## cubic diamond (C), B<sub>i</sub> defect, charge +1, no free-carrier scattering, 1e20 defects/cm³
HSE06 (partly with r2SCAN force constants) + T-matrix and Boltzmann transport results
remark: the same calculation in r2SCAN missed its lab check on dopants that give free carriers; from a small supercell, whose images affect the defect strongly
lattice thermal conductivity at 300 K (with only the defect's force-constant change, as if it had no mass): 617 W/(m K)

## bixbyite In<sub>2</sub>O<sub>3</sub> (Ia-3), Li<sub>i</sub> defect, charge +1, no free-carrier scattering
r2SCAN + T-matrix and Boltzmann transport results
remark: this method missed its lab check on dopants that give free carriers; the defect's scattering is probably a little low
lattice thermal conductivity at 300 K (1e17 defects/cm³): 13.4 W/(m K)
lattice thermal conductivity at 300 K (1e18 defects/cm³): 13.4 W/(m K)
lattice thermal conductivity at 300 K (1e19 defects/cm³): 13.3 W/(m K)
lattice thermal conductivity at 300 K (1e20 defects/cm³): 12.6 W/(m K)
lattice thermal conductivity at 300 K (1e21 defects/cm³): 9.63 W/(m K)

## AlAs, Mg<sub>Al</sub> defect, charge -1, no free-carrier scattering
PBEsol (partly with r2SCAN force constants) + T-matrix and Boltzmann transport results
remark: the same calculation in r2SCAN missed its lab check on dopants that give free carriers; the defect's scattering is probably a little low
lattice thermal conductivity at 300 K (1e17 defects/cm³): 70.5 W/(m K)
lattice thermal conductivity at 300 K (1e18 defects/cm³): 69.9 W/(m K)
lattice thermal conductivity at 300 K (1e19 defects/cm³): 64.8 W/(m K)
lattice thermal conductivity at 300 K (1e20 defects/cm³): 44.0 W/(m K)
lattice thermal conductivity at 300 K (1e21 defects/cm³): 18.9 W/(m K)

## β-Ga<sub>2</sub>O<sub>3</sub> (C2/m), Cr<sub>Ga</sub> defect, octahedral Ga site, neutral, 3 unpaired electrons, 1e20 defects/cm³, axes b < c < a
HSE06 (partly with r2SCAN force constants) + T-matrix and Boltzmann transport results
remark: the same calculation in r2SCAN missed its lab check; leaves out scattering by the defect's spin or reorientation
lattice thermal conductivity at 300 K (along a): 12.1 W/(m K)
lattice thermal conductivity at 300 K (along b): 19.3 W/(m K)
lattice thermal conductivity at 300 K (perpendicular to a and b): 16.2 W/(m K)